[r2SCAN+rVV10] P42/nmc-phase HfO2 whose cation sites are 3.12% Ni and whose O sites are 1.56% vacant, the vacancies compensating the dopant, zero pressure, one Hf31NiO63 SQS (remark: the tetragonal cell is distorted, and is tetragonal only on average; the cell is held, and may deform if free; the atoms moved further after the cell was relaxed, which leaves some stress): mean Z* of Ni = 2.15 e, mean Z* of Hf = 5.22 e, mean Z* of O = -2.60 e
[r2SCAN+rVV10] polar orthorhombic (Pca21) HfO2 with Ni on 6.25% of the cation sites and compensating vacancies on 3.12% of the O sites, stress-free, one quasi-random Hf30Ni2O62 cell: mean Z* of Ni = 2.14 e, mean Z* of Hf = 5.16 e, mean Z* of O = -2.57 e